First-principles data

Ge1 N1 Sc3 (Pm-3m, No. 221); DFT (r2SCAN); Sc 3d PDOS at EF (states/eV/Sc atom): 0.82; Ge 4s PDOS at EF (states/eV/Ge atom): 0.016; Ge 4p PDOS at EF (states/eV/Ge atom): 0.12; N 2p PDOS at EF (states/eV/N atom): 0.050
BaPt2Ge2 (C2/c); DFT (r2SCAN); Ba 5d PDOS at EF (states/eV/Ba atom): 0.37; Pt 5d PDOS at EF (states/eV/Pt atom): 0.20; Ge 4s PDOS at EF (states/eV/Ge atom): 0.037; Ge 4p PDOS at EF (states/eV/Ge atom): 0.32
Ag1 Pt3 Si4 Sr2 (P-4m2, No. 115); DFT (r2SCAN); Sr 4d PDOS at EF (states/eV/Sr atom): 0.42; Pt 5d PDOS at EF (states/eV/Pt atom): 0.27; Ag 4d PDOS at EF (states/eV/Ag atom): 0.10; Si 3p PDOS at EF (states/eV/Si atom): 0.46
Pt1 Sn3 Ti12 (Pmmm, No. 47); DFT (r2SCAN); Ti 3d PDOS at EF (states/eV/Ti atom): 0.88; Pt 5d PDOS at EF (states/eV/Pt atom): 0.10; Sn 5s PDOS at EF (states/eV/Sn atom): 0.012; Sn 5p PDOS at EF (states/eV/Sn atom): 0.13